{"compound": "silver aluminium sulfide", "space_group": "P42/m, No. 84", "method": "DFT (r2SCAN)", "m_e* [m₀]": 1.23}
{"compound": "Cu2MnHfS4", "space_group": "I-42m", "system": "+2% biaxial strain in the (010) plane, other dimensions held", "method": "hybrid DFT (HSE06)", "m_e* [m₀]": 0.61}
{"compound": "silver gallium oxide", "space_group": "Pna21, No. 33", "system": "-0.5% biaxial strain parallel to (100)", "method": "DFT (r2SCAN)", "m_e* [m₀]": 0.24}
{"compound": "NaP2Pb2Rb", "space_group": "P3m1, No. 156", "method": "DFT (LDA)", "m_e* [m₀]": 0.24}
{"compound": "C12H12S4", "space_group": "P21/c, No. 14", "method": "HSE06+D3(BJ)", "m_e* [m₀]": 2.70}
{"compound": "Cd2Mg2Se3Te", "space_group": "Cm, No. 8", "method": "WC", "m_e* [m₀]": 0.13}
{"compound": "BeK2Se3SiTe", "space_group": "P1, No. 1", "method": "BEEF-vdW", "m_e* [m₀]": 1.19}
{"compound": "C10H10O4S2", "space_group": "P-1, No. 2", "system": "at 2 gigapascals", "method": "HSE06+D3", "m_e* [m₀]": 1.37}